1. Hf4Sn3V (I4/mcm): DFT (r2SCAN) 5d orbital population per Hf atom (occupied states) 3.2, occupied Hf 5d band center relative to the Fermi level -1.93 eV, 3d orbital population per V atom (occupied states) 3.9, occupied V 3d band center relative to the Fermi level -1.41 eV, 5s orbital population per Sn atom (occupied states) 1.2, occupied Sn 5s band center relative to the Fermi level -8.28 eV
2. As2Cu2O4Te2Y (C2/m): DFT (r2SCAN) 4d orbital population per Y atom (occupied states) 1.1, occupied Y 4d band center relative to the Fermi level -5.07 eV, 3d orbital population per Cu atom (occupied states) 9.8, occupied Cu 3d band center relative to the Fermi level -2.76 eV, 4s orbital population per As atom (occupied states) 1.4, occupied As 4s band center relative to the Fermi level -8.78 eV
3. CoIrTe4 (P2/m): r2SCAN+rVV10 3d orbital population per Co atom (occupied states) 8.0, occupied Co 3d band center relative to the Fermi level -1.54 eV, 5d orbital population per Ir atom (occupied states) 8.1, occupied Ir 5d band center relative to the Fermi level -2.84 eV, 5s orbital population per Te atom (occupied states) 1.9, occupied Te 5s band center relative to the Fermi level -11.58 eV
4. Ag4In3Sc2 (P-3m1): DFT (r2SCAN) 3d orbital population per Sc atom (occupied states) 1.9, occupied Sc 3d band center relative to the Fermi level -1.90 eV, 4d orbital population per Ag atom (occupied states) 9.8, occupied Ag 4d band center relative to the Fermi level -5.44 eV, 5s orbital population per In atom (occupied states) 1.2, occupied In 5s band center relative to the Fermi level -6.18 eV
5. BiF7Xe (P21/c): r2SCAN+rVV10 6s orbital population per Bi atom (occupied states) 0.9, centre of gravity of the occupied Bi 6s states with respect to the top of the valence band -8.35 eV, 6p orbital population per Bi atom (occupied states) 0.8, centre of gravity of the occupied Bi 6p states with respect to the top of the valence band -3.69 eV, 5p orbital population per Xe atom (occupied states) 4.6, centre of gravity of the occupied Xe 5p states with respect to the top of the valence band -1.74 eV
6. Co3Fe5 (P2/m): DFT (r2SCAN) 3d orbital population per Fe atom (occupied states) 6.7, occupied Fe 3d band center relative to the Fermi level -2.97 eV, 3d orbital population per Co atom (occupied states) 7.8, occupied Co 3d band center relative to the Fermi level -2.88 eV
7. Tl2ZrI2Br4 (C2/m): r2SCAN+rVV10 6s orbital population per Tl atom (occupied states) 2.0, centre of gravity of the occupied Tl 6s states with respect to the top of the valence band -3.69 eV, 6p orbital population per Tl atom (occupied states) 0.8, 4d orbital population per Zr atom (occupied states) 2.5, 5p orbital population per I atom (occupied states) 5.2, centre of gravity of the occupied I 5p states with respect to the top of the valence band -1.13 eV
8. C13H12CuN2O8 (P-1): r2SCAN+rVV10 2p orbital population per N atom (occupied states) 3.4, centre of gravity of the occupied N 2p states with respect to the top of the valence band -5.10 eV, 1s orbital population per H atom (occupied states) 0.5, centre of gravity of the occupied H 1s states with respect to the top of the valence band -6.41 eV, 3d orbital population per Cu atom (occupied states) 9.2, centre of gravity of the occupied Cu 3d states with respect to the top of the valence band -2.03 eV
9. KSe6U2 (Immm): r2SCAN+rVV10 3p orbital population per K atom (occupied states) 6.0, occupied K 3p band center relative to the Fermi level -14.09 eV, 6d orbital population per U atom (occupied states) 2.4, 5f orbital population per U atom (occupied states) 2.8, occupied U 5f band center relative to the Fermi level -0.90 eV, 4p orbital population per Se atom (occupied states) 4.3
10. Cl2Cs6FI3 (C2/m): r2SCAN+rVV10 5p orbital population per Cs atom (occupied states) 6.0, centre of gravity of the occupied Cs 5p states with respect to the top of the valence band -7.05 eV, 5p orbital population per I atom (occupied states) 5.7, centre of gravity of the occupied I 5p states with respect to the top of the valence band -0.42 eV, 3p orbital population per Cl atom (occupied states) 5.8, centre of gravity of the occupied Cl 3p states with respect to the top of the valence band -1.49 eV
11. AlH8LaLi2 (P-1): DFT (r2SCAN) 1s orbital population per H atom (occupied states) 1.2, centre of gravity of the occupied H 1s states with respect to the top of the valence band -2.79 eV
12. Sr2La4As3N2 (I4/mmm): r2SCAN+rVV10 5d orbital population per La atom (occupied states) 1.7, occupied La 5d band center relative to the Fermi level -2.76 eV, 4f orbital population per La atom (occupied states) 0.2, occupied La 4f band center relative to the Fermi level -2.14 eV, 4s orbital population per As atom (occupied states) 1.6, occupied As 4s band center relative to the Fermi level -10.34 eV
13. CuNi2Se3 (P21/m): r2SCAN+rVV10 3d orbital population per Cu atom (occupied states) 9.6, occupied Cu 3d band center relative to the Fermi level -2.98 eV, 3d orbital population per Ni atom (occupied states) 8.7, occupied Ni 3d band center relative to the Fermi level -2.25 eV, 4p orbital population per Se atom (occupied states) 4.5, occupied Se 4p band center relative to the Fermi level -3.75 eV
14. In4GaBi (P4/mmm): DFT (r2SCAN) 5s orbital population per In atom (occupied states) 1.3, occupied In 5s band center relative to the Fermi level -4.50 eV, 5p orbital population per In atom (occupied states) 1.7, occupied In 5p band center relative to the Fermi level -3.73 eV, 4s orbital population per Ga atom (occupied states) 1.4, occupied Ga 4s band center relative to the Fermi level -5.00 eV
15. C10H28N32O8 (P-1): r2SCAN+rVV10 2p orbital population per N atom (occupied states) 3.3, centre of gravity of the occupied N 2p states with respect to the top of the valence band -5.57 eV
16. MnPd3 (I4/mmm): DFT (r2SCAN) 3d orbital population per Mn atom (occupied states) 5.4, occupied Mn 3d band center relative to the Fermi level -3.12 eV, 4d orbital population per Pd atom (occupied states) 9.4, occupied Pd 4d band center relative to the Fermi level -2.68 eV
17. Ni3Zn22 (C2/m): DFT (r2SCAN) 3d orbital population per Ni atom (occupied states) 9.1, occupied Ni 3d band center relative to the Fermi level -2.20 eV, 3d orbital population per Zn atom (occupied states) 10, occupied Zn 3d band center relative to the Fermi level -7.93 eV
18. Mn8Ta3Zn (P3m1): DFT (r2SCAN) 5d orbital population per Ta atom (occupied states) 4.2, occupied Ta 5d band center relative to the Fermi level -2.23 eV, 3d orbital population per Mn atom (occupied states) 5.8, occupied Mn 3d band center relative to the Fermi level -2.69 eV, 3d orbital population per Zn atom (occupied states) 9.9, occupied Zn 3d band center relative to the Fermi level -7.11 eV
19. CoIrTi2Y (I4mm): DFT (r2SCAN) 5d orbital population per Ir atom (occupied states) 8.0, occupied Ir 5d band center relative to the Fermi level -3.30 eV
20. TiNbGaN (P-6m2): DFT (r2SCAN) 3d orbital population per Ti atom (occupied states) 2.7, occupied Ti 3d band center relative to the Fermi level -2.87 eV, 4d orbital population per Nb atom (occupied states) 3.9, occupied Nb 4d band center relative to the Fermi level -3.23 eV, 4s orbital population per Ga atom (occupied states) 1.1, occupied Ga 4s band center relative to the Fermi level -6.63 eV
21. AgAsO3 (C2/c): DFT (r2SCAN) 2p orbital population per O atom (occupied states) 5.0, centre of gravity of the occupied O 2p states with respect to the top of the valence band -4.01 eV
22. RhSn4 (Ccce): DFT (r2SCAN) 4d orbital population per Rh atom (occupied states) 8.5, occupied Rh 4d band center relative to the Fermi level -2.74 eV, 5s orbital population per Sn atom (occupied states) 1.5, occupied Sn 5s band center relative to the Fermi level -7.03 eV, 5p orbital population per Sn atom (occupied states) 2.4, occupied Sn 5p band center relative to the Fermi level -3.34 eV
23. Ba3O6Te (Fm-3m): DFT (r2SCAN) 5p orbital population per Ba atom (occupied states) 5.9, centre of gravity of the occupied Ba 5p states with respect to the top of the valence band -11.12 eV, 5s orbital population per Te atom (occupied states) 0.7, centre of gravity of the occupied Te 5s states with respect to the top of the valence band -8.32 eV, 5p orbital population per Te atom (occupied states) 1.2, centre of gravity of the occupied Te 5p states with respect to the top of the valence band -4.31 eV
24. CuLa3Ni (C2/m): DFT (r2SCAN) 3d orbital population per Cu atom (occupied states) 9.7, occupied Cu 3d band center relative to the Fermi level -3.32 eV